Calculated properties

Within PBEsol, Zr3VN4 (Pmm2) is found to have a bulk resistivity at room temperature of 40.8 micro-ohm cm.
rhombohedral CaPdAgGa (#160) was studied in r2SCAN+SOC, where its average volume per atom equals 20.9 Å3/atom.
Within LDA (VWN), LaNiSb (F-43m) is found to have a theoretical band-gap energy of 0.46 eV.
orthorhombic AuAgIn3Sn (#25) (P = 4.5 GPa) was studied in r2SCAN+SOC, where its average volume per atom equals 22.7 Å3/atom.
Within HSE06, cubic ZrMoZn4 (#216) is found to have an electronic DOS in a window of about ±0.2 eV centered on the Fermi energy of 0.319 states/eV per atom.
Within HSE06, tetragonal Fe2AlSi (#123) ((100)-plane biaxial strain: -2.4%) is found to have a lowest zone-center optical phonon frequency (negative if imaginary) of 220.5 1/cm.
Within G0W0+BSE, cubic Zr3SnO8 (#215) is found to have a binding energy of the lowest zero-momentum exciton of 0.694 eV, an energy of the lowest optically active exciton of 5.058 eV and a BSE refractive index at 589 nm of 2.292.
monoclinic ordered Ba1.5Sr0.5ZnAsSb (#6) was studied in HSE06, where its theoretical minimum direct energy gap equals 1.014 eV.
Within r2SCAN, Hf2TiZrN4 (P2/m) (on the lattice of Hf2TiNbN4) is found to have a bulk resistivity at room temperature of 18.6 micro-ohm cm.
Within DD-RSH-CAM, tetragonal YSi2TaO8 (#119) is found to have a theoretical band-gap energy of 6.59 eV.
orthorhombic Fe6Sn3SiGe2 (#71) was studied in AM05, where its electronic DOS in a window of about ±0.4 eV centered on the Fermi energy equals 0.777 states/eV per atom and its mixing energy relative to Fe2SnGe and Fe2SnSi in the Fm-3m structure equals 4.406 meV atom⁻¹.
tetragonal CaHfP (#129) was studied in HSE06, where its theoretical band-gap energy equals 0.00 eV.
Within PET-OMAD-S (machine-learned potential), CaMg3Si2 (Pn-3m) is found to have a bulk modulus B0 of 46 GPa.
CoFeSb (P4/nmm) was studied in PBEsol+SOC, where its net spin moment equals 1.30 μB per atom.
Within PBEsol, cubic ScTaMo4 (#216) is found to have a bulk modulus B0 of 211 GPa.
Mg4SSe3 (Pm-3m) was studied in PBEsol (remark: doubtful: the k-mesh, or the interpolation on it, may be too coarse), where its average κL at room temperature equals 8.861 W/(m K) and its mean phonon thermal conductivity κph at room temperature, excluding phonon-isotope scattering equals 9.021 W/(m K).
Within HSE06, orthorhombic Ti3V (#63) is found to have an E_f of 0.06 eV per atom.
rhombohedral IrAuCu2 (#160) was studied in PBEsol, where its E_f equals 0.15 eV per atom.
Within HSE03+SOC, La3SbBi2 (P-3m1) is found to have an electronic DOS in a window of about ±0.2 eV centered on the Fermi energy of 0.147 states/eV per atom.
Within r2SCAN, Ni5Ge (Cmmm) is found to have a net spin moment of 0.35 μB per atom.
Mo3SnS7Te (P3m1) (+1% uniaxial strain along [1-100], other dimensions held) was studied in rVV10, where its electronic DOS in a window of about ±0.4 eV centered on the Fermi energy equals 0.120 states/eV per atom, its energy relative to the unstrained structure equals 1.056 meV atom⁻¹ and its uniaxial stress σ (positive in tension) equals 1.639 GPa.
triclinic CdAl2SeTe3 (#1) was studied in SG4, where its E_f equals -0.43 eV per atom.
tetragonal Ti3CoRh2 (#123) was studied in BEEF-vdW (remark: doubtful), where its net spin moment equals 0.15 μB per atom.
orthorhombic FeAs2O (#26) was studied in M08-HX, where its highest spin magnetic moment among all atomic sites equals 3.663 μ_B.